Calculated properties

[r2SCAN] MnCoNi3Pt4 (Cm): atomic volume = 13.4 Å3/atom